Simulation summary

MgCd6O7 [C2/m] was studied in DFT (PBEsol), where its density ρ equals 7.664 g/cm³, its mean nearest-neighbour distance equals 2.279 Å, its lattice constant a equals 14.33 Å, its unit-cell parameter b equals 3.272 Å, its unit-cell parameter c equals 8.075 Å and its lattice parameter β (conventional cell) equals 111.9 °.

Within r2SCAN+rVV10, IrNiCuAl3 [Cmcm] is found to have a density of states within about 0.4 eV of the Fermi energy of 0.378 states/eV per atom.